Simulation summary

HSE06 run on GaAl₂N₂As (P3m1) finished: computed energy gap = 0.00 eV
HISS run on SnTaV₂ (Cmcm) finished: computed energy gap = 0.00 eV
BEEF-vdW run on CaGe3S4 (Pm), +1.2% biaxial strain in the (010) plane finished: computed energy gap = 0.85 eV
HISS run on Au3Sn6BiSb2 (C2/m), -1.5% uniaxial strain along [001] finished: computed energy gap = 0.00 eV
r2SCANh+SOC run on AlGaInSb₃ (Cm) finished: computed energy gap = 0.65 eV
vdW-DF3-opt1 run on AgK₂F₃ (Immm) finished: computed energy gap = 2.04 eV
rSCAN run on MgCdTe2 (Pmn21) finished: computed energy gap = 1.93 eV
r2SCAN+rVV10 run on NbMoN (P4/nmm), -1% biaxial strain in the (001) plane finished: computed energy gap = 0.00 eV
rev-vdW-DF2 run on Ga₄SrO₇ (C2/c), uniaxially strained by +1.5% along [010] finished: computed energy gap = 2.45 eV
WC run on AlNaSe₂S (Cm), at the lattice parameters of NaTlSe₂S (remark: doubtful: the gap is so narrow that the bands may be crossed or inverted) finished: computed energy gap = 0.09 eV
PBEsol run on NaK2I3 (C2/m) finished: computed energy gap = 3.73 eV
vdW-DF-cx run on Zn₃CdMgSe₅ (R3m), at the lattice parameters of MgCdZn₃S₅ finished: computed energy gap = 1.30 eV
PBEsol+DMFT run on PtCoMg₂Sb₂ (P4̄m2) finished: computed energy gap = 0.00 eV
HSE06 run on Ti₄N (Cmmm) finished: computed energy gap = 0.00 eV
HSE06 run on CuAuLa₂Ge₂ (P3m1) finished: computed energy gap = 0.00 eV
PBE0-1/3 run on B₄NPAs₂ (P4̄m2) finished: computed energy gap = 2.52 eV
mTASK run on HfTiSSe3 (P3m1), at 1.5 GPa finished: computed energy gap = 0.39 eV
PBE0 run on AlIn₃N₄ (P4̄3m), -1% isotropic strain within the (001) plane finished: computed energy gap = 2.18 eV
PBEsol run on ZnAs2 (Pna21) finished: computed energy gap = 0.94 eV [measured: ZnAs2 (P21/c): band gap = 0.92 eV]
HSE06 run on TaAgTlKSe₄ (I222), at the lattice parameters of KTlInTaSe₄ finished: computed energy gap = 2.11 eV
r2SCAN0 run on ZnMgO₂ (R3m), (101̄0) in-plane biaxial strain of +3.6%, no out-of-plane cell relaxation finished: computed energy gap = 4.13 eV [measured: Mg0.5Zn0.5O (alloy): band gap = 4.5 eV (film, metastable solid solution)]
HSE06 run on VTaCaO₆ (Cm) finished: computed energy gap = 4.02 eV
HSE06 run on TaAlBa₂O₆ (Fm3̄m) finished: computed energy gap = 5.23 eV
HSE06 run on Hg₂AgBSe₄ (I4̄), +0.8% isotropic strain within the (001) plane finished: computed energy gap = 0.62 eV
HSE06 run on ZnCaP (C2/m), +3% strain along [010], no Poisson relaxation finished: computed energy gap = 1.13 eV
r2SCAN run on BeZnSn2P2As2 (P1), on the lattice of BeZnGe2P2As2 finished: computed energy gap = 0.92 eV
HSE06 run on BiAlTe₂ (C2/c) finished: computed energy gap = 0.00 eV
WC run on Sr₂OPo (P4/nmm) finished: computed energy gap = 1.77 eV
HISS run on CuRhMo₂ (Pmmm), at the lattice parameters of Mo₂RhPt finished: computed energy gap = 0.00 eV
TM run on half-Heusler PtScSb finished: computed energy gap = 0.59 eV
rev-vdW-DF2 run on Sr₄As₂ClBr (P2/m), (100) in-plane biaxial strain of +2%, no out-of-plane cell relaxation finished: computed energy gap = 1.13 eV
r2SCAN run on VTaN₂ (P31m) finished: computed energy gap = 0.00 eV